Lu2Te3 (lutetium telluride) (Fddd, #70), (001) surface, 12.6 Å thick / PBEsol / electron affinity (EA): 4.04 eV